First-principles data

Calculations on the reaction H2O* + F* → HF* + OH* on the Ru(0001) surface with RPBE//rev-vdW-DF2 (remark: a lower minimum lies just before the saddle) yield a reaction barrier referenced to the separately adsorbed reactants of 0.32 eV.